[r2SCAN with HSE06 band edges] diamond(110) contacted by ScB2 (remark: this method failed its lab check): n-type SBH = 4.06 eV, p-type SBH = 1.24 eV
[r2SCAN with HSE06 band edges] 3C-SiC(001) contacted by PdAs2 (remark: this method failed its lab check): n-type SBH = 0.72 eV, p-type SBH = 1.50 eV
[r2SCAN with HSE06 band edges] GaN(0001) contacted by RhSb (remark: this method failed its lab check): n-type SBH = 0.42 eV, p-type SBH = 2.73 eV
[r2SCAN+rVV10 with HSE06 band edges] Nb(110) (Im-3m)/BaAgP(11-20) (P63/mmc) (remark: this method failed a lab check: a barrier's change between two metals on one substrate): n-type SBH = 0.13 eV, p-type SBH = 0.60 eV
[r2SCAN with hybrid band edges] a-Si0.8Ta0.2O1.8N0.2 on top of 4H-SiC (remark: a learned potential made the glass; this method failed a lab check: barrier for electrons): ΔE_c (insulator minus the semiconductor) = 2.072 eV
[r2SCAN+rVV10 with HSE06 band edges] TaO2(110) (P42/mnm)/InGaAs2(100) (P-4m2) [zincblende (110)] (remark: this method failed a lab check: a barrier's change between two metals on one substrate): n-type SBH = -0.06 eV, p-type SBH = 0.62 eV
[r2SCAN+rVV10 with HSE06 band edges] Fm-3m Ag(100) on I-42d MgGeP2(001) (remark: this method failed a lab check: a barrier's change between two metals on one substrate): n-type SBH = 1.34 eV, p-type SBH = 0.74 eV
[r2SCAN+rVV10 with HSE06 band edges] P6/mmm YCu5(10-10) on Pna21 MgSiN2(120) (remark: this method failed a lab check: a barrier's change between two metals on one substrate): n-type SBH = 2.80 eV, p-type SBH = 2.78 eV
[r2SCAN with HSE06 band edges] 4H-SiC(0001) contacted by Be2Fe (remark: this method failed its lab check): n-type SBH = 1.40 eV, p-type SBH = 1.74 eV
[r2SCAN with HSE06 band edges] Si(001) contacted by Lu5Si3 (remark: this method failed its lab check): n-type SBH = 0.23 eV, p-type SBH = 0.89 eV
[r2SCAN+rVV10 with HSE06 band edges] C2/m NbSb2(10-1) on P42/mnm Bi2MgO6(101) (remark: this method failed a lab check: a barrier's change between two metals on one substrate): n-type SBH = -0.88 eV, p-type SBH = 1.95 eV
[r2SCAN+rVV10 with HSE06 band edges] Pt2Si(112) (I4/mmm)/RbIO3(11-20) (R3m) (remark: this method failed a lab check: a barrier's change between two metals on one substrate): n-type SBH = 0.90 eV, p-type SBH = 2.69 eV
[r2SCAN+rVV10 with HSE06 band edges] NbIr3(111) (Pm-3m)/ZnF2(101) (P42/mnm) (remark: this method failed a lab check: a barrier's change between two metals on one substrate): n-type SBH = 2.32 eV, p-type SBH = 3.84 eV
[r2SCAN with HSE06 band edges] ZnTe(001) contacted by Pd2Si (remark: this method failed a lab check: a barrier's change between two contacts on one III–V crystal; this method failed a lab check: a barrier's change between two nitrides or other such compounds on Si or Ge): n-type SBH = 1.09 eV, p-type SBH = 0.86 eV
[r2SCAN+rVV10 with HSE06 band edges] CuPd(110) coating on Ca-ended CaZrO3(010): n-type SBH = 2.60 eV
[r2SCAN+rVV10 with HSE06 band edges] Re(0001) coating on Sr-ended SrHfO3(101): n-type SBH = 2.51 eV